Simulation summary

| Crystal | Symmetry | Functional | Remark | Mixing enthalpy with respect to P42/mnm BeS and P42/mnm BeSe [meV/atom] |
|---|---|---|---|---|
| ordered BeSe<sub>0.25</sub>S<sub>0.75</sub> | No. 38 | LDA | doubtful: it includes the strain energy of another functional's geometry | 9.124 |